DFT results

LuPaO4 in Pmmn by HSE06 hybrid DFT → calculated least direct gap 4.62 eV